Calculated properties

Compound	Symmetry	System	Method	Remark	Result
orthorhombic Sr3SiCl2	Immm, orthorhombic	-	r²SCAN+rVV10	-	formation enthalpy -1.67 eV atom⁻¹
(0 0 1) urusovite CuAlO5As surface	-	-	DFT-r2SCAN	-	surface energy σ 0.85 J m⁻²
CuHg24Cd7Se32	Cm	-	r²SCAN+rVV10	-	bulk modulus K 53 GPa
orthorhombic BaSiO3	-	ion: Ag, by: interstitial, directions: 1	r²SCAN (on a learned potential's structures, which DFT didn't relax again where its forces were small, with any size correction from that potential's own relaxations)	-	migration energy Em of Ag_i along the easiest route 0.67 eV
Sr2CeNb2N6	I4/mmm	-	DFT-r2SCAN	-	shear modulus G 74 GPa; Young's modulus 191 GPa
monoclinic Ag4Ga3RuS8O32	C2/m, monoclinic	-	r²SCANh	-	formation enthalpy -1.40 eV atom⁻¹
beta-FeBiO3	-	-	r²SCAN+U+rVV10	-	shear modulus G 77 GPa; Young's modulus 204 GPa
spinel ZnFe2O4	Fd-3m	(310) surface	DFT-r2SCAN	may be polar	surface energy σ 1.33 J m⁻²